Simulation summary

compound	method	work of separation [J/m2]	shortest distance across the interface [Å]	interface dipole potential step ΔV [eV]
BaMoO4 (101)/MgSiN2 (010) interface	r2SCAN+rVV10	0.833	1.78	-2.67
ZnSe (110)/Ca3WO6 (010) interface	r2SCAN+rVV10	1.12	1.92	1.14